Computed values

transition-state theory on ωB97M-V//r2SCAN+rVV10 run on amorphous Al2O3 film surface with an areal OH density of 7.2/nm², reaction Mo(CO)6 → Mo(CO)5* + CO at a full inhibitor layer of ethanethiol (bound by EtSH + OH* → C2H5S* + H2O; 4.5 per nm²), 1.11 nm² supercell, gas pressure 10 Pa (remark: not checked against measurements; from a constrained structure, not a true saddle; one patch of a glass that a learned potential made; the slab has a lower form; with estimated vibrations) finished: log10(r_net / s⁻¹) per site at 150 °C, competing reactions neglected = -27.2, log10(r_net / s⁻¹) per site at 250 °C, competing reactions neglected = -21.9, log10(r_net / s⁻¹) per site at 350 °C, competing reactions neglected = -18.4
rev-vdW-DF2 run on WOI(a) → WI(a) + O(a) on the Si-terminated (112) face of the tetragonal polymorph of WSi2 (remark: this method puts whole depositions too far uphill; the surface itself rearranges) finished: ΔE of reaction with adsorbates at infinite separation = 0.07 eV
r2SCAN+rVV10 run on bare Pt(111), reaction HfCp2Me2 → C12H15Hf* + H* (by C-H scission; HfCp2Me2 = bis(cyclopentadienyl)dimethylhafnium), 1.07 nm² cell (remark: this method missed its lab check on barriers; a lower, reacted state exists; its electronic state is in doubt) finished: activation barrier relative to the adsorbed state = 0.22 eV
rev-vdW-DF2 run on HCOO adsorbed on Ru(0001) precovered with 11.8 O per nm², 1.02 nm² cell finished: q_Bader(ads) = -0.46 e, ΔWF on adsorption = -0.43 eV, highest-frequency harmonic mode of the adsorbate = 2975 cm⁻¹
optB88-vdW//rev-vdW-DF2 run on fragmentation of adsorbed CHNH into CH and NH adspecies on Si-terminated t-MoSi2(112) (remark: the same calculation in rev-vdW-DF2 missed its lab check) finished: reaction barrier measured from the adsorbed reactant = 0.73 eV
r2SCAN-D4//ωB97X-D3(BJ) run on gaseous Pt(CO)2(NH3), name: amminedicarbonylplatinum (remark: not checked against measurements) finished: vertical ionisation energy (VIE) = 8.36 eV, first adiabatic ionization energy = 7.55 eV, adiabatic electron affinity EA_ad (anion fragments into a weakly bound complex) = 0.86 eV, VDE of the anion (dissociated into weakly bound fragments) = 1.41 eV
HSE06 (relaxed in HSE06) run on substitutional Cl on the O site in amorphous Ga-Zn-O (Ga:Zn = 1:5), site-averaged (remark: a learned potential made the glass; not checked against measurements) finished: V_O filling energy per ½Cl2 (charge 0 vacant, +1 occupied, ε_F at the CBM, negative if energy is released) = -1.45 eV, V_O filling energy per ½Cl2 (charge +2 vacant, +1 occupied, ε_F at the CBM, negative if energy is released) = -2.45 eV
RPBE run on Co (P63/mmc), N trapped at a vacancy, ferromagnetic, N next to 5 Co (remark: rough, from a coarse k-mesh) finished: trace of the relaxation volume tensor = 2.1 Å^3
r²SCAN run on amorphous In-Ga-Zn oxide (In:Ga:Zn = 4:1:1), O atom (bonded to 3 In and 1 Zn; 3.67 Å from the defect) at interstitial H (charge +1; as a hydroxyl; nearest metals In at 2.7 Å, In at 2.8 Å, In at 2.9 Å, In at 3.0 Å and In at 3.1 Å) (remark: such values missed their lab check; a learned potential made the glass; includes a lasting rearrangement of the glass) finished: C_Q(¹⁷O) = -1.88 MHz, electric field gradient asymmetry parameter = 0.20
transition-state theory on HSE06-D3(BJ)//r2SCAN+rVV10 run on amorphous SiO2 film surface with an areal OH density of 4.1/nm², tetrakis(tert-butoxo)hafnium adsorbed on a full inhibitor layer of acetic acid (bound by AcOH + OH* → C2H3O2* + H2O; 3.4 per nm²), A = 1.45 nm² per cell (remark: not checked against measurements; one patch of a glass that a learned potential made; the slab has a lower form; with estimated vibrations) finished: Arrhenius desorption activation energy of the intact molecule at 250 °C = 1.14 eV, log10 of the rate constant for non-dissociative desorption in s⁻¹ at 150 °C = 9.3, log10 of the rate constant for non-dissociative desorption in s⁻¹ at 250 °C = 11.9
rev-vdW-DF2 run on layer of adsorbed N atoms on Si-terminated ZrSi2(021) (c < a < b setting), in-plane cell area 0.92 nm² finished: work function at a coverage of 1.1 per nm² = 4.81 eV, average net Bader charge on each adsorbate at 1.1 nm^-2 = -2.08 e, work function at a coverage of 4.4 per nm² = 4.51 eV, average net Bader charge on each adsorbate at 4.4 nm^-2 = -2.09 e
r²SCAN run on cubic yttria (Ia-3, cubic), point defect Si_Y, charge +1, C2 symmetry, local vibrational mode: the 3rd highest of 4 finished: fraction of the mode's kinetic energy localized on the defect's Si atom = 0.41, highest single-atom kinetic energy fraction of the mode among 4 O neighbors at 1.69 Å from the defect Si atom = 0.23, mode kinetic energy fraction on O at 1.69 Å from the defect Si atom (2nd highest value among 4 such neighbors) = 0.19, mode kinetic energy fraction on O at 1.69 Å from the defect Si atom (3rd highest value among 4 such neighbors) = 0.05, proportion of the mode's vibrational kinetic energy localized on one O neighbor 1.69 Å from the Si of the defect (4th highest of 4 such neighbors) = 0.05, angle of the mode eigenvector to a ⟨100⟩ axis at the defect's silicon atom = 15 deg
transition-state theory on rev-vdW-DF2//r2SCAN+rVV10 run on Cu2O(100) with 5.6 bridging OH per nm² (a model of copper's native oxide), reaction O-H* + MoCl5 → O-MoCl4* + HCl at a full inhibitor layer of butylphosphonic acid (bound by BuPO3H2 + OH* → PC4H10O3* + H2O; 5.6 per nm²), less one molecule per cell,, 1.43 nm² cell, gas at 10 Pa (remark: not checked against measurements; a higher saddle may lie on the way; a surface atom is drawn up, over an unknown barrier; an unconfirmed saddle; its electronic state is in doubt; the adsorbed precursor is ionized, so this holds only at about one per cell; the reference layer relaxed to a lower form; with estimated vibrations) finished: E_a(from adsorbed state, 400 °C) in the Arrhenius rate law = 1.17 eV, log10[k(400 °C)/s⁻¹] for the adsorbed precursor state reacting = 2.6
rev-vdW-DF2 on r2SCAN+rVV10 geometries run on Ir adatom on free-standing 1H-phase MoS2 monolayer under 2% biaxial tension with a top-face and a bottom-face S vacancy placed as close as possible (remark: the same calculation in r2SCAN+rVV10 missed its lab check) finished: E_bind at the most favourable binding site, free-atom reference, positive when bound = 5.96 eV, transition-state energy relative to the isolated atom, for passage through the sheet = -5.22 eV, relative energy of the deepest site (zero: adatom on pristine sheet) = -2.40 eV, energy difference between the penetration transition state and an adatom on the pristine sheet, positive if the transition state is higher = -1.65 eV
ωB97M-V//PBE0-D3(BJ) run on gas-phase reaction TiCp(OMe)3 + SiH4 → TiCpH(OMe)2 + SiH3(OMe) (remark: not checked against measurements) finished: H_TS − ΣH(separated reactants) at 298 K, one step = 46.0 kJ mol⁻¹, Gibbs free energy of activation at 298 K and 1 bar (one step, relative to separated reactants) = 99 kJ mol⁻¹, Gibbs free energy of activation at 500 K and 1 bar (one step, relative to separated reactants) = 134 kJ mol⁻¹, Gibbs free energy of activation at 700 K and 1 bar (one step, relative to separated reactants) = 169 kJ mol⁻¹
HSE06+rVV10 on r2SCAN+rVV10 geometries run on Ca atom adsorbed on free-standing graphene containing a divacancy with 4 N-for-C substitutions around its edge (remark: the same calculation in r2SCAN+rVV10 missed its lab check) finished: E_bind at the most favourable binding site, free-atom reference, positive when bound = 6.24 eV, transition-state energy relative to the isolated atom, for passage through the sheet = -4.13 eV, relative energy of the deepest site (zero: adatom on pristine sheet) = -5.34 eV, energy difference between the penetration transition state and an adatom on the pristine sheet, positive if the transition state is higher = -3.23 eV